Simulation summary

trigonal GaGeO$_{3}$ in P$\bar{3}$1m, #162 was studied in DD-RSH-CAM with spin-orbit coupling, where its calculated minimum direct energy gap less the fundamental gap with the dielectric-dependent range-separated hybrid DD-RSH-CAM equals 0.05 eV.
Within DD-RSH-CAM with spin-orbit coupling, rhombohedral Ba$_{2}$SrUO$_{6}$ in R$\bar{3}$, #148 is found to have a calculated minimum direct energy gap less the fundamental gap with the dielectric-dependent range-separated hybrid DD-RSH-CAM of 0.05 eV.
Within DD-RSH-CAM with spin-orbit coupling, orthorhombic TlAgTe in Pnma, #62 is found to have a calculated minimum direct energy gap less the fundamental gap with the dielectric-dependent range-separated hybrid DD-RSH-CAM of 0.15 eV.
rhombohedral BaSnO$_{3}$ in R$\bar{3}$, #148 was studied in DD-RSH-CAM with spin-orbit coupling, where its calculated minimum direct energy gap less the fundamental gap with the dielectric-dependent range-separated hybrid DD-RSH-CAM equals 0.36 eV.
Within DD-RSH-CAM, Pm2SeO6 in P21/c (remark: 4f levels left out) is found to have a calculated minimum direct energy gap less the fundamental gap with the dielectric-dependent range-separated hybrid DD-RSH-CAM of 0.18 eV.
Within DD-RSH-CAM with spin-orbit coupling, trigonal CdS$_{2}$O$_{6}$F$_{2}$ in P$\bar{3}$, #147 is found to have a calculated minimum direct energy gap less the fundamental gap with the dielectric-dependent range-separated hybrid DD-RSH-CAM of 0.84 eV.
pyrochlore Y$_{2}$Ti$_{2}$O$_{7}$ was studied in DD-RSH-CAM with spin-orbit coupling, where its calculated minimum direct energy gap less the fundamental gap with the dielectric-dependent range-separated hybrid DD-RSH-CAM equals 0.03 eV.
Ca2CdAs2 in Cmc21 was studied in DD-RSH-CAM with spin-orbit coupling, where its calculated minimum direct energy gap less the fundamental gap with the dielectric-dependent range-separated hybrid DD-RSH-CAM equals 0.00 eV.
Within DD-RSH-CAM with spin-orbit coupling, MgGa2S4 in Imma is found to have a calculated minimum direct energy gap less the fundamental gap with the dielectric-dependent range-separated hybrid DD-RSH-CAM of 0.00 eV.
tetragonal CsYSe$_{4}$ in P4/nbm, #125 was studied in DD-RSH-CAM with spin-orbit coupling, where its calculated minimum direct energy gap less the fundamental gap with the dielectric-dependent range-separated hybrid DD-RSH-CAM equals 0.65 eV.
monoclinic Rb$_{2}$Pb$_{2}$Se$_{3}$ in C2/c, #15 was studied in DD-RSH-CAM with spin-orbit coupling, where its calculated minimum direct energy gap less the fundamental gap with the dielectric-dependent range-separated hybrid DD-RSH-CAM equals 0.11 eV.
trigonal Rb$_{2}$HfF$_{6}$ in P$\bar{3}$m1, #164 was studied in DD-RSH-CAM with spin-orbit coupling, where its calculated minimum direct energy gap less the fundamental gap with the dielectric-dependent range-separated hybrid DD-RSH-CAM equals 0.00 eV.
rhombohedral Sc$_{6}$MoO$_{12}$ in R$\bar{3}$, #148 was studied in DD-RSH-CAM with spin-orbit coupling, where its calculated minimum direct energy gap less the fundamental gap with the dielectric-dependent range-separated hybrid DD-RSH-CAM equals 0.10 eV.
Within DD-RSH-CAM with spin-orbit coupling, rhombohedral Ba$_{4}$Nb$_{2}$WO$_{12}$ in R$\bar{3}$m, #166 is found to have a calculated minimum direct energy gap less the fundamental gap with the dielectric-dependent range-separated hybrid DD-RSH-CAM of 0.00 eV.
monoclinic ordered Ga$_{0.75}$Al$_{0.25}$N in Cm, #8 was studied in DD-RSH-CAM with spin-orbit coupling, where its calculated minimum direct energy gap less the fundamental gap with the dielectric-dependent range-separated hybrid DD-RSH-CAM equals 0.00 eV.
tetragonal ZnIn$_{2}$GeN$_{4}$ in I$\bar{4}$2m, #121 was studied in DD-RSH-CAM with spin-orbit coupling, where its calculated minimum direct energy gap less the fundamental gap with the dielectric-dependent range-separated hybrid DD-RSH-CAM equals 0.00 eV.
orthorhombic InAl$_{2}$N$_{3}$ in Cmc2$_{1}$, #36 was studied in DD-RSH-CAM with spin-orbit coupling, where its calculated minimum direct energy gap less the fundamental gap with the dielectric-dependent range-separated hybrid DD-RSH-CAM equals 0.00 eV.
Within DD-RSH-CAM with spin-orbit coupling, monoclinic C$_{6}$H$_{4}$B$_{2}$N$_{2}$SeCl$_{6}$ in C2/c, #15 is found to have a calculated minimum direct energy gap less the fundamental gap with the dielectric-dependent range-separated hybrid DD-RSH-CAM of 0.00 eV.
orthorhombic ZnAlON in Pmn2$_{1}$, #31 was studied in DD-RSH-CAM with spin-orbit coupling, where its calculated minimum direct energy gap less the fundamental gap with the dielectric-dependent range-separated hybrid DD-RSH-CAM equals 0.00 eV.
Within DD-RSH-CAM with spin-orbit coupling, orthorhombic BiSbS$_{3}$ in Pnma, #62 is found to have a calculated minimum direct energy gap less the fundamental gap with the dielectric-dependent range-separated hybrid DD-RSH-CAM of 0.04 eV.
Within DD-RSH-CAM with spin-orbit coupling, beta-CdP2 in P43212 is found to have a calculated minimum direct energy gap less the fundamental gap with the dielectric-dependent range-separated hybrid DD-RSH-CAM of 0.18 eV.
Within DD-RSH-CAM with spin-orbit coupling, fluorite ZrO$_{2}$ is found to have a calculated minimum direct energy gap less the fundamental gap with the dielectric-dependent range-separated hybrid DD-RSH-CAM of 0.34 eV.
cubic MgO in Pm$\bar{3}$m, #221 was studied in DD-RSH-CAM, where its calculated minimum direct energy gap less the fundamental gap with the dielectric-dependent range-separated hybrid DD-RSH-CAM equals 1.13 eV.
monoclinic Cs$_{3}$GeSe$_{3}$ in C2/c, #15 was studied in DD-RSH-CAM with spin-orbit coupling, where its calculated minimum direct energy gap less the fundamental gap with the dielectric-dependent range-separated hybrid DD-RSH-CAM equals 0.02 eV.